Calculated properties

* bare GaN(10-10), surface Ga atom (bonded to 3 N, and to F of the adsorbate; 0.1 Å below the adsorbate-free surface's top heavy atom; Ga-N 1.83 to 1.93 Å, Ga-adsorbate F 1.98 Å) beside intact adsorbed WF6, coverage 1.01 per nm²: HSE06 ΔSCF on r2SCAN+rVV10 geometries (remark: its lab check passed, but had no case like this; partly dissociated, with a bond stretched by over 18%) core-level Ga 2p3/2 binding-energy shift (relative to the substrate's own line) 0.58 eV
* beta-Ga2O3 (010) (clean surface), surface Ga atom (bonded to 3 O, and to O of the adsorbate; 0.1 Å below the adsorbate-free surface's top heavy atom; Ga-O 1.81 to 1.87 Å, Ga-adsorbate O 1.89 Å) beside reacted HCOOH (split into CHO2 (on Ga) and H (on O)), surface coverage 0.73 nm⁻²: r2SCAN ΔSCF on r2SCAN+rVV10 geometries (remark: its lab check passed, but had no case like this; the surface is metastable, as it has a lower form; other products may be lower) core-level Ga 2p3/2 binding-energy shift (relative to the substrate's own line) 0.83 eV, initial-state part of the Ga 2p3/2 shift (relative to the substrate's own line) 0.67 eV, final-state (screening) part of the Ga 2p3/2 shift (relative to the substrate's own line) 0.16 eV